Simulation summary

## tetragonal Nb5Ir4Pd (space group P4/mmm, tetragonal), +2% [001] uniaxial strain
PBEsol results
density of electronic states g(E) within roughly 0.2 eV on either side of the Fermi level: 0.848 states/eV per atom
strain energy per atom: 5.800 meV per atom
uniaxial tensile stress (negative in compression): 6.125 GPa